Computed values

Al₄AsBi₃ (space group Pmm2) / MACE-MPA-0 (machine-learned potential) / Hill shear modulus: 17.86 GPa / Hill-averaged Young's modulus: 47.72 GPa / polycrystalline Poisson's ratio ν (Hill average): 0.336 / polycrystalline P-wave velocity: 3.617 km/s / transverse elastic wave velocity in the polycrystal: 1.797 km/s / Debye temperature (elastic): 192.4 K
SrBO₃ (space group P1) / MACE-MPA-0 (machine-learned potential) / Hill shear modulus: 27.46 GPa / Hill-averaged Young's modulus: 71.04 GPa / polycrystalline Poisson's ratio ν (Hill average): 0.293 / polycrystalline P-wave velocity: 5.261 km/s / transverse elastic wave velocity in the polycrystal: 2.844 km/s / Debye temperature (elastic): 389.1 K
Zn₂Ge₃O₈ (space group C2/m) / MACE-MPA-0+D3(BJ) (machine-learned potential) / Hill shear modulus: 48.58 GPa / Hill-averaged Young's modulus: 131.2 GPa / polycrystalline Poisson's ratio ν (Hill average): 0.350 / polycrystalline P-wave velocity: 6.068 km/s / transverse elastic wave velocity in the polycrystal: 2.915 km/s / Debye temperature (elastic): 443.5 K
Al₅ZrTi₂ (space group I4/mmm) / EAM (force field) / Hill shear modulus: 12.80 GPa / Hill-averaged Young's modulus: 36.34 GPa / C11: 90.77 GPa / C12: 83.08 GPa / C13: 65.22 GPa / C33: 78.42 GPa
Cd₃MgS₃Se (space group Cm) / PET-OMAD-S (machine-learned potential) / Hill shear modulus: 15.48 GPa / Hill-averaged Young's modulus: 42.55 GPa / polycrystalline Poisson's ratio ν (Hill average): 0.375 / polycrystalline P-wave velocity: 4.162 km/s / transverse elastic wave velocity in the polycrystal: 1.863 km/s / Debye temperature (elastic): 214.0 K
Hg₃Cd₃SeTe₅ (space group Pmm2) / PET-OMat-S+D3(BJ) (machine-learned potential) / Hill shear modulus: 12.38 GPa / Hill-averaged Young's modulus: 33.73 GPa / polycrystalline Poisson's ratio ν (Hill average): 0.362 / polycrystalline P-wave velocity: 2.909 km/s / transverse elastic wave velocity in the polycrystal: 1.354 km/s / Debye temperature (elastic): 140.2 K
AlCuSTe (space group I2₁2₁2₁) / r2SCAN meta-GGA / Hill shear modulus: 30.50 GPa / Hill-averaged Young's modulus: 79.50 GPa / polycrystalline Poisson's ratio ν (Hill average): 0.303 / polycrystalline P-wave velocity: 4.848 km/s / transverse elastic wave velocity in the polycrystal: 2.576 km/s
ZnPb₃SeTe₃ (space group Amm2) / PET-OMAD-S (machine-learned potential) / Hill shear modulus: 16.43 GPa / Hill-averaged Young's modulus: 41.87 GPa / polycrystalline Poisson's ratio ν (Hill average): 0.274 / polycrystalline P-wave velocity: 2.636 km/s / transverse elastic wave velocity in the polycrystal: 1.471 km/s / Debye temperature (elastic): 154.6 K